Calculated properties

[r²SCAN] hexagonal Mn2Ge (space group P6_3/mmc, No. 194), (10-10) slab, 3.6 Å film: theoretical bandgap energy = 0.00 eV
[HSEsol] tetragonal B5N4P (space group I-4, No. 82): theoretical bandgap energy = 4.18 eV
[HSE06] monoclinic Sr2Pd6Ga (space group C2/m, No. 12): theoretical bandgap energy = 0.00 eV
[HSE03] SrNiSi2 (space group R3m), (11-20) surface, 9.7 Å film: theoretical bandgap energy = 0.00 eV
[HSE06] rhombohedral ZnAlAsSe (space group R3m, No. 160), (11-20) slab, 6.0 Å film: theoretical bandgap energy = 1.77 eV
[HSEsol] TiMoGe4 (space group F222), (110) surface, 6.4 Å film: theoretical bandgap energy = 0.00 eV
[r²SCAN] tetragonal PbCd3Se4 (space group I-42m, No. 121): theoretical bandgap energy = 1.44 eV
[HSE06] tetragonal CaRhSiN (space group P4/nmm, No. 129), (100) slab, 5.8 Å film: theoretical bandgap energy = 0.00 eV
[r2SCAN+rVV10] trigonal PdNiAuIn2 (space group P3m1, No. 156), (11-20) slab, 8.7 Å film: theoretical bandgap energy = 0.00 eV
[r²SCAN] Pt2AuZn7 (space group P3m1), (11-20) surface, 4.3 Å film: theoretical bandgap energy = 0.00 eV
[HSE06+D3] orthorhombic Zr4N4AtI3 (space group Fmm2, No. 42): theoretical bandgap energy = 1.99 eV
[HISS] monoclinic Sc2Ge2Se5 (space group Cm, No. 8), (010) slab, 5.5 Å film: theoretical bandgap energy = 2.65 eV
[PBEsol+DMFT] PdF3 (space group P321): theoretical bandgap energy = 0.00 eV
[HSE06] monoclinic La3NTeSe (space group P2_1/m, No. 11), (010) slab, 6.3 Å film: theoretical bandgap energy = 0.00 eV
[HSEsol] monoclinic Hg2Zn3Te5 (space group Cm, No. 8), (010) slab, 6.6 Å film: theoretical bandgap energy = 1.98 eV
[WC] hexagonal Ta2RuN3 (space group P-62m, No. 189), (10-10) slab, 13.3 Å film: theoretical bandgap energy = 0.00 eV
[HSE12s] ilmenite-type sodium manganese trichloride, (10-11) slab, 5.4 Å film: theoretical bandgap energy = 5.19 eV
[r2SCAN+D3(BJ)] Mg3ZnO4 (space group Imm2), (100) surface, 7.0 Å film: theoretical bandgap energy = 2.85 eV
[r²SCAN] tetragonal BaRuRhP2 (space group I-4m2, No. 119), (100) slab, 5.9 Å film: theoretical bandgap energy = 0.00 eV
[PBEsol+D3] triclinic Ca3SiO4Br2 (space group P-1, No. 2), (010) slab, 14.6 Å film: theoretical bandgap energy = 4.16 eV
[PBEsol] trigonal HgZnSeTe (space group P3m1, No. 156), (11-20) slab, 4.3 Å film: theoretical bandgap energy = 1.92 eV
[r²SCAN] rhombohedral NiCu3Al (space group R3m, No. 160), (11-20) slab, 5.2 Å film: theoretical bandgap energy = 0.00 eV
[HISS+SOC] orthorhombic BaCaSi (space group Pnma, No. 62): theoretical bandgap energy = 0.83 eV
[HSE12] tetragonal LuFe4Ge2 (space group P4_2/mnm, No. 136), (100) slab, 3.5 Å film: theoretical bandgap energy = 0.00 eV
[HSE12] orthorhombic SrSbO2Cl (space group Cmcm, No. 63), (100) slab, 5.6 Å film: theoretical bandgap energy = 3.50 eV
[HSE06] tetragonal ScFe4As2 (space group P4_2/mnm, No. 136), (100) slab, 6.9 Å film: theoretical bandgap energy = 0.00 eV
[PBEsol] rhombohedral B4PAs2Sb (space group R3m, No. 160), (11-20) slab, 5.1 Å film: theoretical bandgap energy = 0.00 eV
[PBEsol] cubic AuNiSb (space group F-43m, No. 216): theoretical bandgap energy = 0.00 eV
[r²SCAN] CoAl (space group P3m1): theoretical bandgap energy = 0.00 eV; vs experiment: CoAl (Pm-3m): band gap = 0 eV (metallic, no gap)
[HSE06] hexagonal Au3Cu2Zn3 (space group P-62m, No. 189), (10-10) slab, 12.1 Å film: theoretical bandgap energy = 0.00 eV
[vdW-DF-cx] WCr5 (space group C2/m), (110) surface, 11.0 Å film: theoretical bandgap energy = 0.00 eV
[LDA] Zr4ZnGaC2 (space group P-6m2): theoretical bandgap energy = 0.00 eV